First-principles data

Task: estimate the ωB97M-V//ωB97X-D3(BJ) result for gaseous W(NtBu) (name: (tert-butylimido)tungsten).
Answer: W 6s AO contribution to the ionized MO (vertical ionization) 84 %, W 5d AO contribution to the ionized MO (vertical ionization) 11 %, portion of the vertically ionised orbital falling outside the shells occupied in the free atoms 4 % and r_rms of the orbital vacated on vertical ionisation 1.9 Å